Simulation summary

| formula | symmetry | system | method | remark | electron work function [eV] |
|---|---|---|---|---|---|
| ZrNi2Ga | - | (110) film, about 8 Å thick, with In for the outermost Ga | MVS | - | 3.93 |
| (110)-oriented Zr$_2$AuB$_2$ surface | Cmmm | 12.2 Å thin film | MVS | - | 3.35 |
| (010)-oriented Ba$_2$AuCu surface | Amm2 | 9.1 Å thin film | PBEsol | - | 2.74 |
| (10$\bar{1}$1)-oriented Ta$_2$Mo$_5$ surface | R$\bar{3}$m | 11.4 Å thin film | HSE06 | - | 3.85 |
| V3Mo | Cmcm | (001) surface, 6.4 Å film | LDA | - | 5.23 |
| LaPtGe3 | P2/m | (100) surface, 4.2 Å film | HSE06 | - | 3.67 |
| (110)-oriented TiMnFePt surface | F$\bar{4}$3m | 8.5 Å thin film | AM05 | doubtful | 4.26 |
| (001)-oriented ScNi$_8$P$_2$ surface | C2/m | 6.7 Å thin film | r2SCAN | - | 4.61 |
| (11$\bar{2}$0)-oriented Sc$_2$SnN surface | R$\bar{3}$m | 6.5 Å thin film | r2SCAN | - | 3.31 |
| SrAg2Al2 | I4/mmm | (100) surface, 4.3 Å film | r2SCAN | - | 3.33 |
| (11$\bar{2}$0)-oriented Fe$_2$PtNi surface | R$\bar{3}$m | 3.9 Å thin film | HSE06 | - | 4.46 |
| (101)-oriented CaMnSb$_2$ surface | P4/nmm | 4.0 Å thin film | TM | not the ground state; doubtful | 4.09 |